Formula  Space group  System  Method  Remark  Result
PbAlRh₄Zr₂  R3̄m  -  r²SCAN  -  energy of formation -0.82 eV/atom
hafnium titanate  P2₁  +0.5% uniaxial strain along [100]  GGA-PBE  -  volume 10.8 Å³/atom
CdSn₃O₄  C2/m  on the lattice of Sn3GeO4  rev-vdW-DF2  -  calculated band gap 0.62 eV
Mn₂SrBaO₆  Fm3̄m  -  MACE-MPA-0 (machine-learned potential)  not the ground state  lowest optical phonon at the zone centre (negative if imaginary) -99.00 cm⁻¹